Task: estimate the HSE06 hybrid DFT result for Ga3AlAsSb3 (Pmm2) (-2.4% equibiaxial strain in (100)).
Answer: average volume per atom 26.4 A^3/atom